Task: estimate the r2SCAN+rVV10 result for polar orthorhombic (Pca21) Hf0.5Zr0.5O2 with Ti on 6.25% of the cation sites (clamped to the polar phase's (111) plane at 0% biaxial strain, in its own lowest orientation, one quasi-random Hf15Zr15Ti2O64 cell).
Answer: mean qB(Ti) 2.36 e, mean qB(Hf) 2.73 e, mean qB(Zr) 2.69 e and mean qB(O) -1.34 e

Q: What does r2SCAN+rVV10 give for tetragonal (P42/nmc) ZrO₂ doped with 6.25 at.% Ti (cation basis) (0% biaxial strain relative to the polar phase's (111) plane, lowest-energy orientation for this phase, one Zr₃₀Ti₂O₆₄ SQS cell)?
A: The mean qB(Ti) is 2.34 e, the mean qB(Zr) is 2.70 e and the mean qB(O) is -1.34 e.